In-Zn-O in the amorphous phase (In:Zn at. ratio 1:2), Zn atom (bonded to 4 O; 2.27 Å from the defect) at interstitial H (charge +1; as a hydroxyl; nearest metals Zn at 2.3 Å, Zn at 2.4 Å, Zn at 2.5 Å, In at 2.6 Å and Zn at 2.7 Å) by LAK on r²SCAN geometries (remark: such values missed their lab check; a learned potential made the glass; includes a lasting rearrangement of the glass) -> ⁶⁷Zn quadrupole coupling constant (C_Q) 31.1 MHz